Computed values

formula  case  theory  largest chlorine–silicon–hydrogen bond angle [degrees]  smallest Cl–Si–I bond angle [degrees]  largest chlorine–silicon–iodine bond angle [degrees]  bond angle ∠(H–Si–I) [degrees]
gaseous SiHCl2I⁻  doublet, anion of: dichloroiodosilane  ωB97X-D3(BJ)  103  100  154  94